Q: What does PBE give for a neutral O vacancy (next to 4 Al) in Al4SiO8 [C2/m] (26-atom cell, from the pure elements)?
A: The E_f is 6.59 eV.

Task: estimate the PBE result for a slab cut parallel to the (100) plane of CoFe (approximately 8 Å thick, with Mn on the outermost Fe sites).
Answer: theoretical energy band gap 0.00 eV

Q: What does GFN1-xTB (tight binding) give for a neutral H(i) center in TiMoS4 [P-6m2, no. 187] (24-atom supercell)?
A: The electronic density of states near the Fermi level (within about 0.4 eV) is 0.260 states/eV per atom.

Task: estimate the PBE result for the (10-10) surface of TiMoN2 [P-3m1] (7.3 Å film).
Answer: electron work function 4.15 eV